r²SCAN run on HfO2, polar orthorhombic phase (Pca21), (111)-oriented film under 0% epitaxial (biaxial) strain, coherent switching in which polar and spacer layers interchange (remark: not checked against measurements; another path to the same state is lower) finished: switching barrier = 68.4 meV per formula unit
r2SCAN+rVV10 run on h-BN in P6_3/mmc, No. 194, Pd-for-B substitution (remark: the spin is unsure) finished: local moment on the Pd atom (charge -1, in its PAW sphere) = 0.85 μB, local moment on the Pd atom (charge -2, in its PAW sphere) = 0.46 μB
r2SCAN+rVV10 run on hydrogenated amorphous silicon carbide (a-SiC:H, 42 at.% H, Si40C44H60 cell), one CO2 molecule, most favorable site in one cell, center to nearest glass atom 2.87 Å before insertion, shortest contact after insertion 2.44 Å for O–H, no thermal motion (remark: the glass is a bond-switching model; for the intact gas, which may also react with the glass) finished: Bader charge of the molecule = -0.03 e, longest bond length in the molecule = 1.170 Å, largest displacement of an atom of the glass = 0.19 Å, strain energy of the glass = 0.01 eV
HSE run on ordered Hf0.5Zr0.5O2 in Pc, No. 7, Cu-for-Hf substitution, polar orthorhombic phase, Hf and Zr in alternate (001) planes, charge -1, spin 1, about C1 symmetry, nucleus: Hf with 7 O at 2.03 to 2.32 Å, 3.71 Å from the atom with the most spin (remark: hardly checked against measurements for such a metal; the isotropic part lacks core polarization) finished: isotropic ¹⁷⁷Hf hyperfine coupling a = 1.68 MHz, axial ¹⁷⁷Hf hyperfine coupling b (A∥ = a + 2b) = 0.58 MHz
transition-state theory on rev-vdW-DF2//r2SCAN+rVV10 run on amorphous SiO2 with 4.1 OH per nm², reaction [C4H9O3P]H* + Hf(MeCp)2Me(OMe) → [C4H9O3P]Hf(MeCp)2(OMe)* + CH4 (Hf(MeCp)2Me(OMe) = methoxo(methyl)bis(methylcyclopentadienyl)hafnium) at a full inhibitor layer of butylphosphonic acid (bound by BuPO3H2 + OH* → PC4H10O3* + H2O; 3.4 per nm²), 1.45 nm² cell, gas at 10 Pa (remark: not checked against measurements; a spectator ligand has slipped on or left its metal; from a constrained structure, not a true saddle; one patch of a glass that a learned potential made; the separated products may be too high; the slab has a lower form; the top may be a constrained point on the way into the layer; with estimated vibrations) finished: log10 of the net rate per site in s⁻¹, ignoring competing reactions (150 °C) = -12.8, log10 of the net rate per site in s⁻¹, ignoring competing reactions (250 °C) = -11.1, log10 of the net rate per site in s⁻¹, ignoring competing reactions (350 °C) = -9.9
scalar-relativistic LDA run on Hf–Ir pair (neutral atoms, isolated), zero of energy at infinitely separated atoms, lowest electronic state obtained (remark: not checked against measurements) finished: interaction energy (0.45 Å apart) = 7316.1 eV, interaction energy (0.5 Å apart) = 5140.5 eV, interaction energy (0.6 Å apart) = 2593.6 eV, interaction energy (0.7 Å apart) = 1398.8 eV, interaction energy (0.8 Å apart) = 788.1 eV, interaction energy (0.9 Å apart) = 454.6 eV
PBEsol on HSE06 geometries run on c-Si, Mn interstitial defect, charge 0, spin 3/2, about C3v symmetry, nucleus: Si with 4 Si at 2.34 to 2.42 Å and 1 Mn at 2.43 Å, 2.43 Å from the atom with the most spin, mean of 3 alike (remark: the isotropic part lacks core polarization) finished: isotropic ²⁹Si hyperfine coupling a = 13.1 MHz, axial ²⁹Si hyperfine coupling b (A∥ = a + 2b) = 1.79 MHz
PBE0-D3(BJ) run on gaseous LaCp3(AsH3) finished: shortest La-C distance (centre to ligand) = 2.811 Å, longest La-C distance (centre to ligand) = 2.852 Å, La-As distance (centre to ligand) = 3.178 Å, intrinsic atomic orbital charge on the central La = 0.99 e, Bader charge on the central La = 1.84 e
r2SCAN with semicore states run on amorphous phase of InGaZnO4 (270 K/ps quench), Ga atom (bonded to 4 O at 1.79 to 1.89 Å) (the higher in coupling of 2 such), quenched sample no. 2, free of defects (remark: such values missed their lab check; a learned potential made the glass; the sign means little, as η is near 1) finished: quadrupole coupling C_Q of ⁷¹Ga = 25.4 MHz
transition-state theory on r2SCAN-D4//PBE0-D3(BJ) run on gas-phase reaction Ag(dmap) + H2O → Ag(OH) + Hdmap, dmap: 1-dimethylamino-2-propoxo (remark: not checked against measurements; the saddle lies below the separated products; the reactants first form a complex; the barrier from the reactants' complex may be much higher) finished: log10 of the rate per molecule in s⁻¹ under 100 Pa of the co-reactant (200 °C) = 3.6, log10 of the rate per molecule in s⁻¹ under 100 Pa of the co-reactant (300 °C) = 4.3, log10 of the rate per molecule in s⁻¹ under 100 Pa of the co-reactant (400 °C) = 4.8
transition-state theory on optB88-vdW//r2SCAN+rVV10 run on wurtzite CoO(0001) with 5.7 bridging OH per nm² (a model of cobalt's native oxide), reaction MoCl5 → MoCl5* (between the inhibitors) at a full inhibitor layer of aniline (bound by aniline + OH* → C6H6N* + H2O; 3.6 per nm²), 1.40 nm² cell, gas at 10 Pa (remark: not checked against measurements; from a constrained structure, not a true saddle; its electronic state is in doubt; the adsorbed precursor is ionized, so this holds only at about one per cell; the product can fall back, so it assumes a further step that takes 1 s; the top may be a constrained point on the way into the layer; this method nearly closes the oxide's gap; with estimated vibrations) finished: log10 of the net rate per site in s⁻¹, ignoring competing reactions (250 °C) = 4.1, log10 of the net rate per site in s⁻¹, ignoring competing reactions (400 °C) = 4.1, log10 of the net rate per site in s⁻¹, ignoring competing reactions (550 °C) = 2.9
PW6B95-D3(BJ)//ωB97X-D3(BJ) run on the gas-phase protolysis Ru(EtCp)(dmpd) + HCl → Ru(dmpd)Cl + EtCpH, EtCpH: 1-ethylcyclopentadiene, dmpd: 2,4-dimethylpentadienyl (remark: the same calculation in ωB97M-V missed its lab check on activation energies; the saddle lies below the separated products) finished: activation enthalpy at 298 K (from separated reactants, singlet path) = 103.7 kJ/mol
rev-vdW-DF2 run on an antiparallel bilayer of HfSe2 midway between AbC AcB and AbC BaC stacking, under a vertical pressure of 2 GPa, sites lettered from the bottom, anions in capitals (remark: not checked against measurements; sensitive to the choice of valence shells) finished: energy (enthalpy) relative to AbC AcB stacking = 25.27 meV per unit cell, interlayer spacing between the facing atomic planes = 2.962 Å
ωB97M-V//ωB97X-D3(BJ) run on gaseous HfPh(OMe)3, name: trimethoxo(phenyl)hafnium (remark: not checked against measurements) finished: vertical ionization energy = 8.55 eV, adiabatic ionization energy (the cation is rearranged) = 7.86 eV
r2SCAN-D4//ωB97X-D3(BJ) run on electron-impact fragmentation of CF3CH2I gas into the cation CH2ICF2⁺ and the atomic anion F⁻, parent molecule: 1,1,1-trifluoro-2-iodoethane (remark: not checked against measurements) finished: thermochemical threshold energy at 0 K = 9.51 eV
HSE run on zinc-blende Si0.5Ge0.5, interstitial Si, ordered alloy, lowest-energy configuration for each charge state (remark: not checked against measurements) finished: relaxation volume (charge 0) = 14.9 Å³, slope of the formation energy with tensile biaxial strain in the (001) plane (charge 0, minimum over orientations) = -131 meV/%, slope of the formation energy with tensile biaxial strain in the (001) plane (charge 0, maximum over orientations) = -87 meV/%, slope of the formation energy with tensile strain under uniaxial stress along [110] (charge 0, minimum over orientations) = -114 meV/%, slope of the formation energy with tensile strain under uniaxial stress along [110] (charge 0, maximum over orientations) = -12 meV/%
RPBE-D3//r2SCAN+rVV10 run on Si2H6 on clean α-Al2O3(0001), coverage 0.73 per nm², reacted: split into Si2H5 (on O) and H (on Al), 1 Si-H bond opened (remark: not checked against measurements; other products may be lower) finished: reactive adsorption energy from the gas (negative if exothermic) = -1.25 eV
transition-state theory on r2SCAN+rVV10 run on pristine Ru(0001), reaction Hf(NMe2)4 → Hf(NMe2)4* (between the inhibitors; Hf(NMe2)4 = tetrakis(dimethylamido)hafnium) at a full inhibitor layer of 1,2,4-triazole (bound by triazole → C2H3N3*; 3.8 per nm²), less one molecule per cell,, cell footprint 1.57 nm², gas pressure set to 10 Pa (remark: not checked against measurements; from a constrained structure, not a true saddle; the inhibitors move aside, over an unknown barrier; the top may be a constrained point on the way into the layer; with estimated vibrations) finished: log10 of the prefactor of the reaction from the adsorbed state in s⁻¹ (250 °C) = 12.1, log10 of the rate constant of the reaction from the adsorbed state in s⁻¹ (250 °C) = 10.5
HSE run on Ge2Hf in Cmcm, No. 63, geometry optimized at the r²SCAN level, axis convention c < a < b finished: ballistic conductance per area (across the (111) plane) = 0.375 ×10¹⁵ S/m²
transition-state theory on r2SCAN+rVV10 run on amorphous Ta2O5 surface with an OH density of 4.7 nm⁻², reaction C3H9OSi* + H* → C3H10OSi at a full inhibitor layer of (dimethylamino)trimethylsilane (bound by SiMe3(NMe2) + H* → SiC3H9* + C2H7N; 3.9 per nm²), simulation cell cross-section 1.27 nm² (remark: this method missed its lab check on layers' densities and losses; one patch of a glass that a learned potential made; the slab has a lower form) finished: Arrhenius activation energy of the forward reaction (250 °C) = 1.11 eV, log10 of the prefactor of the forward reaction in s⁻¹ (250 °C) = 12.8, log10 of the rate constant of the forward reaction in s⁻¹ (250 °C) = 2.1, log10 of the reverse rate constant in s⁻¹ (250 °C) = 7.8, Arrhenius activation energy of desorption of the gaseous product (250 °C) = 0.85 eV, log10 of the prefactor of desorption of the gaseous product in s⁻¹ (250 °C) = 19.4
r2SCAN+rVV10 run on a-Si2N2O, reaction Si-O + HCl → Si-Cl + H-O of one molecule with one Si-O bond, scission of a representative 1.6 Å bond, with 3 O and 1 N around the attacked silicon and 2 Si subtending 145° at the leaving oxygen (remark: this method missed its lab check on reaction energies; a learned potential made the glass; other bonds change too; the attacked bond doesn't fully break) finished: free energy of reaction (each gas at 1 bar, 25 °C) = 2.24 eV, free energy of reaction (each gas at 1 bar, 400 °C) = 2.86 eV, free energy of reaction (each gas at 1 bar, 900 °C) = 3.67 eV
RPBE + Boltzmann transport with electron-phonon scattering run on AlSiSr in P-6m2, No. 187 (remark: the same calculation in r2SCAN missed its lab check) finished: phonon-limited resistivity at 295 K (along a) = 46.8 μΩ cm, phonon-limited resistivity at 295 K (along c) = 123 μΩ cm, phonon-limited resistivity at 295 K (from the conductivity's mean over directions) = 58.9 μΩ cm, electron mean free path at 295 K, as ρλ over the phonon-limited resistivity = 3.14 nm
optB88-vdW//rev-vdW-DF2 run on the reaction Ni(CO)4* → Ni(CO)3* + CO* on Al/Ni-terminated NiAl(110) (remark: the same calculation in rev-vdW-DF2 missed its lab check) finished: activation barrier from the adsorbed reactant = 0.21 eV, energy of the transition state relative to the gas-phase reactant = -0.36 eV
r2SCAN+rVV10//PBE0-D3(BJ) run on the gas-phase reaction SiH3Cl → SiH3 + Cl (remark: not checked against measurements) finished: reaction enthalpy at 298 K = 444.1 kJ/mol